Calculated properties

| Crystal | Symmetry | Case | Theory | Density of states within about 0.2 eV of the Fermi energy [states/eV per atom] |
|---|---|---|---|---|
| RuIrNi2Al4(11-20) surface | R-3m | film 6.2 angstroms in thickness | DFT-r2SCAN | 0.446 |